First-principles data

HfSeTe, two-dimensional (2D) nanosheet | r2SCAN meta-GGA | lattice constant a: 3.893 Å | lattice constant b: 20.17 Å | height between the outermost atoms: 3.692 Å